{"formula": "β-Si3N4(0001) with 6.0 NH2 and 6.0 NH per nm²", "case": "band of the less bonded N-H stretch of hydrogen-bonded NH2 bonded to Hf and Si (one mode per cell) at the reacting site before the step N-HfCl2(NH2)* + NH3 → N-HfCl(NH2)2* + HCl (earlier: HfCl4 binds at N-H and loses Cl as HCl, then NH3 replaces the grafted group's Cl with NH2, releasing HCl), 1.5 nm² cell", "xc": "rev-vdW-DF2", "remark": "not checked against measurements", "infrared intensity (per cell, field normal to the surface) [km/mol]": 10}
{"formula": "OH-terminated α-cristobalite SiO2(101) with 4.9 single Si-OH groups per nm²", "case": "band of the Hf-O stretch of OH bonded to Ga and Hf (mixed with the skeletal bend at Ga bonded to two C and two O; one mode per cell) at the reacting site after the step Hf-O-H* + GaMe3 → Hf-O-GaMe2* + CH4 (earlier: HfCl4 binds at O-H and loses Cl as HCl, then H2O replaces the grafted group's Cl with OH, releasing HCl (three times)), slab model with a cell area of 1.6 nm²", "xc": "DFT-PBEsol", "remark": "not checked against measurements; the product may have lower forms", "infrared intensity (per cell, field normal to the surface) [km/mol]": 5.5}
{"formula": "Ru(0001) with no preadsorbed species", "case": "band of the bend of CH bonded to two C, Pt and Ru (mixed with the C-C stretch of CH bonded to two C, Pt and Ru; the 5th highest in wavenumber of 8 such; 2 modes per cell) at the reacting site after the step Pt(MeCp)Me3 → C9H15Pt* + H* (Pt(MeCp)Me3 dissociates at a C-H bond of the ring's methyl), slab model with a cell area of 1.0 nm²", "xc": "r²SCAN+rVV10", "remark": "not checked against measurements; the product may have lower forms", "infrared intensity (per cell, field normal to the surface) [km/mol]": 3.2}
{"formula": "Cu(111) with no preadsorbed species", "case": "band of the bend of CH bonded to two C and Cu (the 8th highest in wavenumber of 8 such; one mode per cell) at the reacting site after the step RuCp2 → Ru(C5H5)* + C5H5*, slab model with a cell area of 0.9 nm²", "xc": "DFT-PBEsol", "remark": "not checked against measurements; the product may have lower forms", "infrared intensity (per cell, field normal to the surface) [km/mol]": 0.0}
{"formula": "(10-10) surface of AlN with one NH2 group bonded to each outermost aluminum and one hydrogen atom to each outermost nitrogen", "case": "band of the bend of NH bonded to three Al (the 3rd highest in wavenumber of 4 such; one mode per cell) at the reacting site after the step N-H* + HfCl4 → N-HfCl3* + HCl, slab model with a cell area of 0.9 nm²", "xc": "rev-vdW-DF2", "remark": "not checked against measurements; the product may have lower forms", "infrared intensity (per cell, field normal to the surface) [km/mol]": 8.7}
{"formula": "Rh(111) with no preadsorbed species", "case": "band of the Mo-O stretch of O bonded to Mo and Rh (one mode per cell) at the reacting site after the step MoO2Cl* → MoO2* + Cl* (earlier: MoO2Cl2 dissociates at its bond to Cl), slab model with a cell area of 1.0 nm²", "xc": "rev-vdW-DF2", "remark": "not checked against measurements; the product may have lower forms", "infrared intensity (per cell, field normal to the surface) [km/mol]": 0.0}
{"formula": "amorphous InGaZnO4 with 6.9 OH per nm²", "case": "band of the Ga-O stretch of O bonded to Ga and Ti (mixed with the Ti-O stretch of OH bonded to Ga and Ti; Ti-Cl stretch of Cl bonded to Ti; one mode per cell) at the reacting site after the step O-H* + TiCl4 → O-TiCl3* + HCl, 1.2 nm² cell", "xc": "r²SCAN+rVV10", "remark": "not checked against measurements; one small patch, and a learned potential made the glass; the product may have lower forms", "infrared intensity (per cell, field normal to the surface) [km/mol]": 5.5}
{"formula": "bare Si(001)-2×1", "case": "band of the scissor of GeH2 bonded to two Ge (mixed with the scissor of GeH2 bonded to Ge; one mode per cell) at the reacting site after the step Ge2H6(g) → Ge2H5* + H* (at the two atoms of one dimer (bare Si and bare Ge)), slab model with a cell area of 2.4 nm²", "xc": "rev-vdW-DF2", "remark": "not checked against measurements; the product may have lower forms", "infrared intensity (per cell, field normal to the surface) [km/mol]": 42}
{"formula": "H-passivated diamond(111) with a single H on each top-layer C", "case": "band of the symmetric C-H stretch of CH3 bonded to N (6 modes per cell) at the reacting site after the step C-H* + Hf(NMe2)4 → C-Hf(NMe2)3* + HNMe2, slab model with a cell area of 0.9 nm²", "xc": "DFT-PBEsol", "remark": "not checked against measurements; the product may have lower forms", "infrared intensity (per cell, field normal to the surface) [km/mol]": 32}
{"formula": "bare (10-10) surface of GaN", "case": "band of the skeletal bend at N bonded to two C and two Ga (mixed with the skeletal bend at Ga bonded to four N; rock of CH3 bonded to N; the higher in wavenumber of 2 such; one mode per cell) at the reacting site after the step Hf(NMe2)4 → Hf(NMe2)3* + NMe2*, slab model with a cell area of 1.0 nm²", "xc": "DFT-PBEsol", "remark": "not checked against measurements; the product may have lower forms; rough, from few k-points", "infrared intensity (per cell, summed over both in-plane directions) [km/mol]": 7.3}
{"formula": "surface-hydroxylated α-Al2O3(0001) with bridge-bonded OH at an areal density of 15.3 nm⁻²", "case": "band of the bend of OH bonded to two Al and Ru (the higher in wavenumber of 2 such; one mode per cell) at the reacting site after the step Ru(chd)(CO)3 → Ru(chd)(CO)2* + CO (chd = 1,3-cyclohexadiene), slab model with a cell area of 1.4 nm²", "xc": "r²SCAN+rVV10", "remark": "not checked against measurements; the product may have lower forms", "infrared intensity (per cell, field normal to the surface) [km/mol]": 35}
{"formula": "W(110) with no preadsorbed species", "case": "band of the rock of CH3 bonded to N (the 2nd highest in wavenumber of 3 such; one mode per cell) at the reacting site after the step SiMe3(NMe2) → SiMe3* + NMe2*, slab model with a cell area of 1.1 nm²", "xc": "DFT-PBEsol", "remark": "not checked against measurements; the product may have lower forms", "infrared intensity (per cell, field normal to the surface) [km/mol]": 0.0}
{"formula": "clean AlAs(110)", "case": "band of the C-C stretch of CH3 bonded to C (the lower in wavenumber of 2 such; one mode per cell) at the reacting site after the step AsH2C(CH3)3(g) → AsHC(CH3)3* + H* (at two bonded surface atoms (bare Al and bare As)), 1.4 nm² cell", "xc": "r²SCAN+rVV10", "remark": "not checked against measurements; the product may have lower forms", "infrared intensity (per cell, field normal to the surface) [km/mol]": 0.4}
{"formula": "hydroxyl-terminated hexagonal La2O3(0001) with a surface OH density of 10.0 nm⁻²", "case": "band of the bend of OH bonded to three La (the 3rd highest in wavenumber of 3 such; 2 modes per cell) at the reacting site before the step O-HfCl3* + H2O → O-HfCl2(OH)* + HCl (earlier: HfCl4 binds at O-H and loses Cl as HCl), slab model with a cell area of 1.2 nm²", "xc": "DFT-PBEsol", "remark": "not checked against measurements; one of several forms of this termination; less sure, as it couples to atoms that were held", "infrared intensity (per cell, field normal to the surface) [km/mol]": 4.7}
{"formula": "otherwise H-covered Ge(001)-2×1", "case": "band of the symmetric Ge-H stretch of GeH3 bonded to Ge (2 modes per cell) at the reacting site after the step Ge2H6(g) → GeH3* + GeH3* (at the two atoms of one dimer (bare Ge and bare Ge)), 2.6 nm² cell", "xc": "DFT-PBEsol", "remark": "not checked against measurements; the product may have lower forms; rough, from few k-points", "infrared intensity (per cell, summed over both in-plane directions) [km/mol]": 110}
{"formula": "Si0.5Ge0.5(100) with OH bonded to each dimer's Si and H bonded to its Ge, alternating from side to side along the dimer row", "case": "band of the Si-O stretch of OH bonded to Si (mixed with the bend of OH bonded to Si; motion of the slab's own bonds; the lower in wavenumber of 2 such; 3 modes per cell) at the reacting site before the step O-H* + HfCl4 → O-HfCl3* + HCl, slab model with a cell area of 1.2 nm²", "xc": "rev-vdW-DF2", "remark": "not checked against measurements; one random arrangement of the alloy", "infrared intensity (per cell, field normal to the surface) [km/mol]": 200}
{"formula": "OH-terminated 4H-SiC(0001) (one OH per surface Si atom)", "case": "band of the O-H stretch of weakly hydrogen-bonded OH bonded to Hf and Si (one mode per cell) at the reacting site after the step O-H* + HfCl4 → O-HfCl3* + HCl, slab model with a cell area of 1.0 nm²", "xc": "r²SCAN+rVV10", "remark": "not checked against measurements; an idealized termination; the product may have lower forms", "infrared intensity (per cell, field normal to the surface) [km/mol]": 2.1}
{"formula": "TiN(111), with a full layer of O in the places of the next N, and H on one O in three", "case": "band of the bend of OH bonded to three Ti (6 modes per cell) at the reacting site before the step O-H* + MoO2Cl2 → O-MoO2Cl* + HCl, 0.9 nm² cell", "xc": "rev-vdW-DF2", "remark": "not checked against measurements; an idealized termination; less sure, as it couples to atoms that were held", "infrared intensity (per cell, field normal to the surface) [km/mol]": 0.3}
{"formula": "bare Al(111)", "case": "band of the bend of CH bonded to two C (mixed with the C-C stretch of CH bonded to two C; bend of CH bonded to two C and Ru; the highest in wavenumber of 6 such; one mode per cell) at the reacting site after the step RuCp2 → Ru(C5H5)* + C5H5*, 1.1 nm² cell", "xc": "rev-vdW-DF2", "remark": "not checked against measurements; the product may have lower forms", "infrared intensity (per cell, field normal to the surface) [km/mol]": 0.0}
{"formula": "Mo(110) with no preadsorbed species", "case": "band of the C-C stretch of CH bonded to two C and Mo (mixed with the bend of CH bonded to two C and Mo; bend of CH bonded to two C and two Mo; the 2nd highest in wavenumber of 3 such; 2 modes per cell) at the reacting site after the step aniline → NHPh* + H* (aniline dissociates at a bond to H), slab model with a cell area of 1.1 nm²", "xc": "DFT-PBEsol", "remark": "not checked against measurements; the product may have lower forms", "infrared intensity (per cell, field normal to the surface) [km/mol]": 0.0}